Calculated properties

Task: estimate the TM result for a neutral Sn monovacancy (VSn) in SnSi6 in C2/m (42-atom cell).
Answer: calculated gap between filled and empty levels 0.000 eV